crystal, symmetry, case, functional, remark, formation energy [eV per atom]
TaNbBi2, Imm2, -, r²SCAN, doubtful: it includes the strain energy of another functional's geometry, 0.44
CdHgZnS3, Imm2, -, revPBE, -, -0.57
ZrMoN2, P-3m1, "P-3m1 configuration, 8% heteroatomic pairs", r²SCAN, -, -0.96
GaBAsSb, Immm, -, LDA, doubtful: it includes the strain energy of another functional's geometry, 0.75
Si4SSe7, C2, -, LDA, -, -0.42
Ga3O4, Fd-3m, -, PBE, -, -1.60
SnHgSeTe, R3m, -, vdW-DF-cx, doubtful: it includes the strain energy of another functional's geometry, -0.20
Ga2AlAs2Sb, P3m1, -, LDA, -, -0.28
WCo2, Fd-3m, -, PBE, doubtful, 0.03
KYHf2Te6, Amm2, -, SCAN, doubtful: it includes the strain energy of another functional's geometry, -0.82
HfSnSe4, Cmmm, -, r²SCAN, doubtful: it includes the strain energy of another functional's geometry, -0.81
SiGe, P63/mmc, -, r²SCAN, doubtful: it includes the strain energy of another functional's geometry, 0.46
LiAgH2O2, Pm, -, r²SCAN, doubtful: it includes the strain energy of another functional's geometry, -1.01
NiCo2Si2, P3m1, -, PBE, -, -0.35
ZrMoRu2N2, P4mm, -, LDA, -, -0.03
TaRuCoPt, P4mm, -, PET-OMat-S (machine-learned potential), -, -0.17